DFT results

[r2SCAN+rVV10] 2×1 Si(001) surface (clean except at the reaction site), band of the wag of SiH2 bonded to two Ge (one mode per cell) at the reacting site before the step SiH2* → SiH* + H* (bridging neighbouring atoms of two dimers in one row (Ge and Ge)), cell area 2.4 nm² (remark: not checked against measurements): infrared intensity (per cell, field normal to the surface) = 0.0 km/mol
[DFT (PBEsol)] Q³ α-cristobalite SiO₂(101) surface (4.9 SiOH nm⁻²), band of the O-H stretch of OH bonded to Si (one mode per cell) at the reacting site after the step O-SiMe3* + SiCl4 → O-SiCl3* + SiMe3Cl (earlier: SiMe3(NMe2) binds at O-H and loses NMe2 as HNMe2), cell area 1.6 nm² (remark: not checked against measurements; the product may have lower forms; rough, from few k-points): infrared intensity (per cell, summed over both in-plane directions) = 7.6 km/mol
[rev-vdW-DF2] hydroxylated monoclinic HfO2(-111), with 2.3 terminal OH and 2.3 bridging OH per nm², band of the Al-O stretch of OH bonded to Al and Hf (mixed with the rock of CH2 bonded to Al and C; one mode per cell) at the reacting site after the step O-H* + AlEt3 → O-AlEt2* + C2H6, 1.3 nm² cell (remark: not checked against measurements; the product may have lower forms): infrared intensity (per cell, field normal to the surface) = 4.6 km/mol
[r2SCAN+rVV10] hydroxylated α-Al₂O₃(0001) surface with 15.3 bridging OH groups per nm², band of the Al-O stretch of OH bonded to two Al and Hf (mixed with the motion of the slab's own bonds; antisymmetric Al-O stretch of OH bonded to two Al; the lower in wavenumber of 2 such; one mode per cell) at the reacting site before the step O-H* + (O)2HfCl2* → (O)3HfCl* + HCl (earlier: HfCl4 binds at O-H and loses Cl as HCl, then the grafted group loses Cl as HCl to another O-H), cell area 1.4 nm² (remark: not checked against measurements; less sure, as it couples to atoms that were held): infrared intensity (per cell, field normal to the surface) = 0.0 km/mol
[rev-vdW-DF2] OH-terminated amorphous InGaZnO₄ (6.9 OH nm⁻²), band of the W-F stretch of F bonded to W (one mode per cell) at the reacting site after the step O-WF5* + H2O → O-WF4(OH)* + HF (earlier: WF6 binds at O-H and loses F as HF), cell area 1.2 nm² (remark: not checked against measurements; one small patch, and a learned potential made the glass; the product may have lower forms): infrared intensity (per cell, field normal to the surface) = 34 km/mol
[rev-vdW-DF2] β-Si3N4(0001) with 6.0 NH2 and 6.0 NH per nm², band of the antisymmetric Si-N stretch of N bonded to Hf and two Si (one mode per cell) at the reacting site after the step N-H* + N-Hf(NH2)3* → (N)2Hf(NH2)2* + NH3 (earlier: HfCl4 binds at N-H and loses Cl as HCl, then NH3 replaces the grafted group's Cl with NH2, releasing HCl (three times)), 1.5 nm² cell (remark: not checked against measurements; the product may have lower forms): infrared intensity (per cell, field normal to the surface) = 33 km/mol
[DFT (PBEsol)] clean Mo(110), band of the symmetric C-H stretch of CH3 bonded to Ga (one mode per cell) at the reacting site after the step GaMe3 → GaMe2* + Me*, cell area 1.1 nm² (remark: not checked against measurements; the product may have lower forms): infrared intensity (per cell, field normal to the surface) = 6.7 km/mol
[DFT (PBEsol)] germanium (100)-(2×1) surface with one SH group and one hydrogen atom per dimer and the groups lined up on one side of the row, band of the bend of SH bonded to Ge (the lower in wavenumber of 2 such; one mode per cell) at the reacting site before the step S-H* + HfCl4 → S-HfCl3* + HCl, cell area 1.3 nm² (remark: not checked against measurements; rough, from few k-points): infrared intensity (per cell, summed over both in-plane directions) = 60 km/mol
[r2SCAN+rVV10] clean Ru(0001), band of the skeletal bend at O bonded to Al, C and Ru (mixed with the skeletal bend at Al bonded to C, O and three Ru; rock of CH3 bonded to C; the lower in wavenumber of 2 such; one mode per cell) at the reacting site after the step AlMe2(OiPr) → AlMe(OiPr)* + Me*, cell area 1.0 nm² (remark: not checked against measurements; the product may have lower forms): infrared intensity (per cell, field normal to the surface) = 2.0 km/mol